ZrW2Si2 [P4/mbm]; vdW-DF-cx (remark: doubtful: it includes the strain energy of another functional's geometry); formation energy: -0.27 eV/atom
monoclinic BaSrAg4S4 [C2/m]; HSE; formation energy: -1.03 eV/atom